Computed values

W6B3C (Amm2) by vdW-DF => enthalpy of formation -0.03 eV/atom
SrSbS2Cl (C2/m) by SCAN+rVV10 (remark: doubtful: it includes the strain energy of another functional's geometry) => enthalpy of formation -1.46 eV/atom
Cu2HgIn2Se5 (Cm) by SCAN (remark: doubtful: it includes the strain energy of another functional's geometry) => enthalpy of formation -0.44 eV/atom
K3Ta2BiO9 (P-3m1) by SCAN+rVV10 => enthalpy of formation -2.40 eV/atom
Li2TeIBr5 (Cm) by MACE-MPA-0+D3(BJ) (machine-learned potential) => enthalpy of formation -1.17 eV/atom
Ta4GaZnC2 (P-6m2) by DFT-PBEsol => enthalpy of formation -0.51 eV/atom
Sn3ZnO4 (Amm2) by MS0 (remark: doubtful: it includes the strain energy of another functional's geometry) => enthalpy of formation -1.27 eV/atom
Ga3Al2N2Sb3 (I-4m2) by DFT-r2SCAN => enthalpy of formation -0.05 eV/atom
Sr2RhZn (Amm2) by SCAN (remark: doubtful: it includes the strain energy of another functional's geometry) => enthalpy of formation -0.34 eV/atom
CaCdH2O2F2 (Pm) by DFT-PBEsol => enthalpy of formation -2.12 eV/atom
V3Pd2 (I4/mmm) by BEEF-vdW => enthalpy of formation -0.20 eV/atom
CrNi5 (Cmmm) by DFT (LDA) (remark: doubtful: it includes the strain energy of another functional's geometry) => enthalpy of formation 0.03 eV/atom
Na2ThBr5Cl (Cm) by PET-OMat-S+D3(BJ) (machine-learned potential) => enthalpy of formation -2.00 eV/atom
beta-gallium nitride by DFT-PBEsol => enthalpy of formation -0.58 eV/atom; vs experiment: GaN (P63mc): formation enthalpy = -37.7 kcal/mol (N2 equilibrium pressure)
Ag2CdSiSeTe3 (Cm) by DFT-HSE06 => enthalpy of formation -0.32 eV/atom
Ti2Sn (I4/mmm) by DFT-HSE06 => enthalpy of formation -0.34 eV/atom